DFT results

| formula | space group | theory | calculated width of the largest electronic gap close to E_F [eV] | calculated electronic gap between occupied and empty levels [eV] |
|---|---|---|---|---|
| LiBC4N4 | P-43m, #215 | DD-r2SCANH | 10.87 | 10.87 |